Computed values

| crystal | system | method | remark | ¹⁷O quadrupole coupling C_Q (eQV_zz/h) [MHz] | quadrupolar asymmetry |
|---|---|---|---|---|---|
| amorphous InGaZnO4 (cooled at 270 K/ps) | O atom (bonded to 2 In and 1 Ga; 3.90 Å from the defect) at an O vacancy (charge 0; the missing O was bonded to 2 In, 1 Ga and 1 Zn; nearest metals Zn at 1.8 Å, In at 1.9 Å, In at 2.7 Å, Ga at 3.3 Å and Ga at 3.5 Å) | r²SCAN | such values missed their lab check; a learned potential made the glass; includes a lasting rearrangement of the glass | 4.12 | 0.67 |